Calculated properties

formula & symmetry & method & DOS within ~0.4 eV of EF [states/eV per atom] \\
\hline
Ti5NbCo6 & No. 71 & r2SCAN+rVV10 & 0.809 \\